Crystal, Space group, System, Method, Remark, Result, measured
Pb2ZrRuO6, "Fm-3m, no. 225", -, MACE-MPA-0 (machine-learned potential), -, lowest optical-branch frequency at the BZ center (negative for an imaginary mode) -122.9 1/cm, -
hexagonal delafossite YCuO2, -, external pressure of 9 GPa, r2SCAN+rVV10, -, effective mass of electrons 0.77 m0, -
In2GaAlP4, "R3m, no. 160", external pressure of 3 GPa, r2SCANh, -, calculated band gap 1.91 eV, "Al0.25Ga0.25In0.5P (alloy, F-43m) at ambient pressure: band gap 2.25 eV (disordered alloy, at direct-indirect crossover composition)"
ordered Ta0.5Nb0.5N, "Imm2, no. 44", -, DFT-PBE, without LO-TO splitting, maximum zone-center phonon frequency (no LO-TO splitting) 580 1/cm, -
chromium phosphorus tetrasulfide (CrPS4), -, "2D sheet, biaxially strained in plane by -1%", DFT-PBE, -, ionisation energy 5.72 eV, -
tin ditelluride (SnTe2), "P-3m1, no. 164", -, rev-vdW-DF2, -, lowest optical-branch frequency at the BZ center (negative for an imaginary mode) 95.35 1/cm, -
NaLiNb2O6, "R3, no. 146", -, MACE-MPA-0 (machine-learned potential), -, atomic volume 12.0 Å3/atom, -
3C-carborundum, "F-43m, no. 216", -3% equibiaxial strain in (001), PBE0@PBE, -, calculated band gap 2.59 eV, "unstrained SiC (3C, F-43m): band gap 2.2 eV (298 K)"
ilmenite-type magnesium metasilicate, -, "(0001) biaxial strain, ε∥ = -3%, ε⊥ = 0", rigid-ion Morse (force field), -, "strain energy Es 29.95 meV/atom; average in-plane normal stress (+ tensile, − compressive) -18.69 GPa", -
Ni3Al2Sb2, "Cm, no. 8", +3.6% shear deformation between [001] and [010], DFT (r2SCAN), -, N(E) within ~0.2 eV of EF 0.397 states/eV per atom, -
Zr2Nb3C2N3, "Cm, no. 8", -, DFT-PBEsol, -, unit cell dimension a 10.50 Å; unit-cell parameter b 3.197 Å; cell parameter along the c axis 7.744 Å; density 7.743 g/cm³; average nearest-neighbor distance 2.199 Å; β (conventional cell) 119.5 °, -
In8Te4Se3S, "P3m1, no. 156", -, PBE+D3(BJ), -, ΔHf -0.36 eV atom⁻¹, -
GaTe, -, sheet, hybrid DFT (HSE06), -, ionisation energy 5.71 eV, -
Cr3Si-type Zr3Hg, -, -, SevenNet-0 (machine-learned potential), -, lowest optical-branch frequency at the BZ center (negative for an imaginary mode) 51.18 1/cm, -
CuZn2GaS4, "I-42m, no. 121", under uniaxial strain of +2% in the [001] direction, HSE06+D3(BJ), -, calculated Eg^dir 2.662 eV, -
Ta2TiVGe4, "P2/m, no. 10", -, DFT-PBEsol, -, N(E) within ~0.2 eV of EF 0.700 states/eV per atom; spin polarization ratio near the Fermi energy 6.61 %; maximum atom-resolved spin moment 0.769 Bohr magnetons, -
Sn2ZrS6, P-3m1, on the lattice of Sn2PtS6, GLLB-SC, -, effective mass of electrons 0.62 m0, -
PtCoSe2, R-3m, -, DFT-PBE, -, "N(E) within ~0.2 eV of EF 0.827 states/eV per atom; ⟨vF⟩ 2.821 10⁵ m/s; free-carrier plasma energy averaged over all directions 3.555 eV; ħω_p,ab 3.769 eV; free-carrier plasma energy in the c direction 3.084 eV; product of resistivity and electron mean free path, averaged over directions 12.55 10⁻¹⁶ Ω m²", -
Ga5AlN6, "Cm, no. 8", -, DFT (r2SCAN), -, calculated Eg^dir 2.872 eV, -
Sn2Ge2SeSTe2, "Pm, no. 6", +3% equibiaxial strain in (001), DFT (LDA), -, "average in-plane normal stress (+ tensile, − compressive) 1.556 GPa", -
NaLi2F3, P2/m, -1% biaxial strain in the (010) plane, HSE06@PBE, -, calculated band gap 9.93 eV, -
NbZr3O8, R-3m, -, DFT (r2SCAN), doubtful: it includes the strain energy of another functional's geometry, ΔHf -3.41 eV atom⁻¹, -
SiSCl2, C2/m, on the lattice of SiSBr2, vdW-DF, doubtful, N(E) within ~0.2 eV of EF 0.412 states/eV per atom, -
HfTa2C3, "P21/m, no. 11", -, DFT-PBE, doubtful: it includes the strain energy of another functional's geometry, energy relative to the P2/m ordering -10.11 meV/atom, -